DFT results

1. CaAl2Te4, (100) film, about 12 Å thick (on the ordered crystal's own axes), with Se for the outermost Te: HSE ionization potential (IP) 6.11 eV
2. orthorhombic RbC (Pnma), (010)-oriented surface, 11.7 Å film: AM05 ionization potential (IP) 2.52 eV